rhombohedral RuNi3Co3Al (space group R3m, rhombohedral) by DFT-PBEsol => magnetization M 0.68 Bohr magnetons per atom
tetragonal Co2NiGa (space group P4/mmm, tetragonal), on the lattice of Pt2NiGa by DFT (LDA) => magnetization M 0.76 Bohr magnetons per atom